Simulation summary

Calculations on the (001) surface plane of cubic scandium nitride (20.3 Å film) with HSE03 yield an electron affinity of 3.31 eV.
With PBE+D3, we obtain for a 2D sheet of BiSbSeTe$_2$ (C2/m) (1 layer) an electron affinity of 4.36 eV.
Calculations on the (11-20) surface plane of InAlAsSb (R3m) (3.9 Å film) with DFT (PBE) yield an electron affinity of 3.86 eV.
Calculations on the (100) surface of SnGe4 (C2/m) (18.2 Å film, hydrogen-capped) with DFT (r2SCAN) yield an electron affinity of 4.16 eV.
Calculations on the (010) surface plane of In$_3$P$_2$As (Imm2) (6.3 Å film) with DFT (PBEsol) yield an electron affinity of 4.66 eV.
With PBE+D3(BJ), we obtain for a 2D sheet of tungsten trisulfide (P4/ncc) (2 layers) an electron affinity of 4.77 eV.
With DFT-LDA, we obtain for a 2D sheet of alpha-mercurous molybdate (C2/c) (2 layers) an electron affinity of 4.49 eV.
Calculations on a 2D sheet of SnPtS$_4$ (tin platinum sulfide) (C2/m) (3 layers) with MS2 yield an electron affinity of 4.99 eV.
With PBE+D3(BJ), we obtain for the (100) surface of Ga2PAs (Pmn21) (4.0 Å film) an electron affinity of 3.56 eV.
With RPBE, we obtain for the (001) surface plane of zinc metaphosphate (C2/c) (7.1 Å film) an electron affinity of 4.50 eV.
With DFT (r2SCAN), we obtain for a neutral Sb-on-Bi antisite (Sb$_{\mathrm{Bi}}$) (site 1 of 3) in a sheet of Bi$_3$SbTe$_6$ (20-atom cell) (remark: doubtful) an electron affinity of 4.44 eV.
Calculations on the (11-20) surface of GaAlN2 (P3m1) (6.3 Å film) with HSE06@PBE yield an electron affinity of 3.32 eV.